## TiMo3Ru4 (P-6m2)
MACE-MPA-0 (machine-learned potential) results
remark: without LO-TO splitting
highest phonon wavenumber at q = 0 (without LO–TO splitting): 172 cm-1

## PbO2 (I4/m)
DSH results
calculated direct band gap: 2.437 eV